First-principles data

formula, space group, system, method, remark, result
TiBr4 adsorbed on H-terminated Si(100)-(2×1) with one H per dimer atom, -, "undissociated, 0.85 molecules/nm²", r2SCAN+rVV10, not checked against measurements, adsorption energy E_ads (negative = exothermic) -0.39 eV
Ta vacancy in a stack of monoclinic HfO2(001) between TaN(001) electrodes, -, "at interface 1 in the electrode's terminating plane, bound to 4 N + 1 O, defect density 7.5×10¹³ per cm²", LAK, one site in one model; includes another atom's leaving its site; includes a wider rearrangement of the stack; not checked against measurements, formation energy at the electrode's Fermi level (against bcc Ta) -1.20 eV
diamond (C), -, Sb on a lattice site (Sb(C)), DD-RSH-CAM, this charge state isn't settled, "nearest-neighbour distance dNN of Sb (neighbour: C), charge +1 1.86 angstrom; magnitude of the Sb displacement from its lattice site for defect charge +1 0.01 angstrom; nearest-neighbour distance dNN of Sb (neighbour: C), charge 0 1.87 angstrom; magnitude of the Sb displacement from its lattice site for defect charge 0 0.00 angstrom"
first intermediate in the aqueous cleavage of the B-F bond of [B(OH)3-F]⁻ by water (helped by HF), -, "3 further explicit waters, etchant at 1 mol/L, dissociative path; at this point: with the bond broken and nothing in its place", ωB97M-V/SMD//B3LYP-D4, -, IAO charge on the central B atom 0.96 e; partial charge on the leaving fluorine from intrinsic atomic orbital analysis -0.61 e
"hydroxylated wurtzite ZnO(0001), with 5.6 bridging OH per nm²", -, "O atom (bonded to H and C, and to Zn of the surface; accepting an H bond from O, donating an H bond to O) of intact adsorbed EtOH, coverage 0.92 per nm²", r2SCAN ΔSCF on r2SCAN+rVV10 geometries, "not checked against measurements; the slab has an unscreened polarization field; at best metastable, as a reacted form is lower; a bond of the surface opens", core-level O 1s binding-energy shift (relative to O bonded to H and C in gaseous EtOH) -3.22 eV; initial-state part of the O 1s shift (relative to O bonded to H and C in gaseous EtOH) -0.87 eV; final-state (screening) part of the O 1s shift (relative to O bonded to H and C in gaseous EtOH) -2.35 eV
Br_S point defect in suspended monolayer 1T-HfS2, -, -, r2SCAN+rVV10, "depends on the cell's size; a lower bound, as the guest's own compounds aren't counted; not checked against measurements", "E^f[D^0] at the Hf-rich limit, with solid Br as the Br reservoir -2.12 eV; E^f[D^0] at the S-rich limit, with solid Br as the Br reservoir 0.49 eV"
"h-BN-like GaN with 2.08% B substitution on the cation sublattice, layers constrained to be planar", -, "zero stress, one Ga47BN48 special quasirandom structure (SQS)", LDA, the same calculation in HSE06 missed its lab check, calculated E_gap (counting any defect levels) 1.78 eV
4H-SiC, "P63mc, #186", "Be replacing C (Be(C)), at the k site of C, total magnetic moment 0 μ_B for q = +4 and 1 μ_B for q = +3", r²SCAN, "it has rearranged away from the named sites; an unsure charge correction; such barriers missed their lab check, and real ones can be far lower", "activation barrier for capture of an electron at charge +4, Marcus model 1.68 eV; classical barrier for hole capture at charge state +3 (configuration-coordinate diagram) 0.03 eV; Marcus barrier for hole capture in charge state +3 0.02 eV"
BN, F-43m, "Na on B's site, charge -2, no free-carrier scattering, 1e20 defects/cm³", r2SCAN + T-matrix and Boltzmann transport, this method missed its lab check on dopants that give free carriers, average phonon-defect scattering rate at 3 THz due to the mass difference only 0.022 ns⁻¹; average phonon-defect scattering rate at 4 THz due to the mass difference only 0.074 ns⁻¹; average phonon-defect scattering rate at 6 THz due to the mass difference only 0.45 ns⁻¹; average phonon-defect scattering rate at 8 THz due to the mass difference only 1.9 ns⁻¹; average phonon-defect scattering rate at 12 THz due to the mass difference only 23 ns⁻¹; average phonon-defect scattering rate at 16 THz due to the mass difference only 63 ns⁻¹
bare β-Si3N4(0001), -, "O atom (in CH3O; bonded to C, and to Si of the surface) of reacted MeOH (split into CH3O (on Si) and H (on N)), coverage 0.67 per nm²", HSE06 ΔSCF on r2SCAN+rVV10 geometries, "not checked against measurements; the surface is metastable, as it has a lower form; other products may be lower", shift in oxygen 1s binding energy from that of oxygen bonded to hydrogen and carbon in methanol vapour -1.85 eV
aqueous reaction H2O + H16OSi10 (SMILES O[Si]12[SiH2][SiH]3[SiH2][SiH]([SiH2][SiH]([SiH2]3)[SiH2]1)[SiH2]2) → H18O2Si10 (SMILES O[Si]1(O)[SiH2][SiH]2[SiH2][SiH]([SiH3])[SiH2][SiH]([SiH2]2)[SiH2]1), -, "un-ionized molecules at 1 M in pure water, without explicit solvation", ωB97M-V/C-PCM//B3LYP-D4, checked against only a few measurements, ΔG at 25 °C -61.9 kJ mol⁻¹
gas-phase oxidative addition MoCp(CO)(NO) + SiH4 → MoH(SiH3)Cp(CO)(NO), -, -, ωB97X-D3(BJ), the bond is only partly broken in the product, "r(Si···H) in the product (cleaved bond) 1.90 angstrom; product Mayer bond order for the broken silicon–hydrogen bond 0.29; r_Mo–Si (new bond, product geometry) 2.49 angstrom; BO_Mayer(Mo–Si) of the new bond in the product 0.77; r_Mo–H (new bond, product geometry) 1.73 angstrom; BO_Mayer(Mo–H) of the new bond in the product 0.61"
aqueous cleavage of the Si-Si bond of Si(OSiH3)2(SiH3)-SiH3 (a cluster model of silicon under its native oxide) by F⁻, -, "3 additional explicit H₂O, etchant at 1 mol L⁻¹, associative reaction path", ωB97M-V/SMD//B3LYP-D4, this method missed its lab check, "ΔGRC relative to isolated reactants (T = 25 °C) 24.8 kJ mol⁻¹; ΔG of the first intermediate (adduct) vs. separated reactants at 25 °C 25.1 kJ mol⁻¹; Gibbs free energy of TS2 (Si–Si bond cleavage) relative to the separated reactants at 25 °C 46.4 kJ mol⁻¹; Gibbs free energy of the second intermediate (bond cleaved, new group on the central atom) relative to the separated reactants at 25 °C 38.9 kJ mol⁻¹; free energy of the H-transfer transition state TS3 relative to the isolated reactants at 25 °C 58.6 kJ mol⁻¹; free energy of the product complex with respect to the isolated reactants at 25 °C -93.0 kJ mol⁻¹"
gas-phase dissociative ionization e⁻ + Ti(NMe2)(OH)3 → Ti(NMe2)(OH)2 + OH⁺ + 2 e⁻, -, -, PBE0-D3(BJ)//ωB97X-D3(BJ), not checked against measurements, 0 K thermochemical limit for the reaction 17.41 eV
the gas-phase reaction ZnCl(OAc) → ZnCl + OAc, -, -, a collision-limit estimate on PBE0-D3(BJ), not checked against measurements, "log10(k∞,max/s⁻¹) at 200 °C -25.7; log10(k∞,max/s⁻¹) at 300 °C -18.0; log10(k∞,max/s⁻¹) at 400 °C -12.6"
gaseous RhH(PF3), -, name: hydrido(trifluorophosphine)rhodium, ωB97M-V without VV10//ωB97X-D3(BJ), not checked against measurements, static isotropic electronic polarizability α_iso 8.67 Å3
the gas-phase reaction Si(CH3)2(N(CH3)2)2 + SiH(OSiH3)3 → SiH(CH3)2(N(CH3)2) + Si(OSiH3)3(N(CH3)2), -, second reactant: a molecular model of a hydride; surface modeled: silica, transition-state theory with Eckart tunneling on ωB97M-V//ωB97X-D3(BJ), not checked against measurements, base-10 logarithm of the high-pressure-limit probability of reaction per collision at 100 °C -21.9; base-10 logarithm of the high-pressure-limit probability of reaction per collision at 200 °C -19.0; base-10 logarithm of the high-pressure-limit probability of reaction per collision at 300 °C -17.0; base-10 logarithm of the high-pressure-limit probability of reaction per collision at 400 °C -15.6
4-atom palladium nucleus on clean θ-TaN(0001) (Ta-terminated), -, "most stable configuration found, no reaction with the surface", r2SCAN+rVV10, "this method missed its lab check; a larger cell may hold a lower, longer shape; the program warned about an electronic state; the slab's magnetism may be an artefact", "−E_form per atom of the adsorbed cluster, relative to isolated adatoms (positive = stable) 0.06 eV; energy cost of splitting off one atom as an isolated adatom 0.11 eV; per-atom atomization energy of the supported cluster, to free atoms and the bare surface 5.45 eV; binding energy relative to separate adsorbed clusters of 2 and 2 atoms (positive if bound) 0.26 eV"
gas-phase EI fragmentation GaH3(OH2) + e⁻ → [GaH2(OH2)]⁺ + H + 2e⁻, -, -, r2SCAN-D4//ωB97X-D3(BJ), not checked against measurements, 0 K thermochemical limit for the reaction 9.31 eV
an O vacancy near the interface of SiO2 on 4H-SiC(11-20), -, "3.1 Å into the amorphous SiO2 from interface 1, at a site bonded to 2 Si", TASK, one site in one model; shallow levels aren't counted, stable charge state q for all Fermi levels in the 4H-SiC gap 0.00 e
an isolated pair of neutral Kr and Ta atoms, -, "lowest electronic state found, head-on collision, by centre-of-mass energy", scalar-relativistic r2SCAN, "not checked against measurements; lacks spin-orbit coupling, which matters here", closest-approach distance at 1 eV 2.341 angstrom; closest-approach distance at 3 eV 2.075 angstrom; closest-approach distance at 10 eV 1.777 angstrom; closest-approach distance at 30 eV 1.493 angstrom; closest-approach distance at 100 eV 1.187 angstrom
Rh(C2H4)2(acac) adsorbed on Rh(211) precovered with 11.2 B per nm², -, "1.78 nm² cell, acac: acetylacetonate", r2SCAN+rVV10//rev-vdW-DF2, the same calculation in rev-vdW-DF2 missed its lab check on clean surfaces; the slab's lower magnetic state isn't used; it binds differently on the clean surface, "E_ads − E_ads(clean surface), positive if weaker 0.09 eV"
amorphous Ga2O3, -, "Ga atom (bonded to 6 O; 3.99 Å from the defect) at an O vacancy (charge 0; the missing O was bonded to 3 Ga; nearest metals Ga at 1.2 Å, Ga at 1.9 Å, Ga at 2.5 Å, Ga at 3.3 Å and Ga at 3.4 Å)", r²SCAN, such values missed their lab check; a learned potential made the glass; includes a lasting rearrangement of the glass, nuclear quadrupole coupling constant C_Q of ⁷¹Ga -18.5 MHz; EFG asymmetry parameter η 0.86
rearranged form of amorphous SiO2 with F, -, "one impact of a neutral 25 eV Ar atom, incident along the normal, on a line that passes 0.81 Å from F at the top and 1.47 Å from Si 1.3 Å below the top, slab at 0 K, depths below the host's highest atom, negative above it", r2SCAN molecular dynamics, "the total energy wasn't well conserved; one trajectory, not a mean; a learned potential made the glass", projectile kinetic energy at 1.2 fs 25.01 eV; projectile kinetic energy at 7.1 fs 24.86 eV; projectile kinetic energy at 13.1 fs 23.25 eV; projectile kinetic energy at 19.6 fs 15.26 eV; projectile kinetic energy at 21.1 fs 13.17 eV; projectile kinetic energy at 27.9 fs 9.76 eV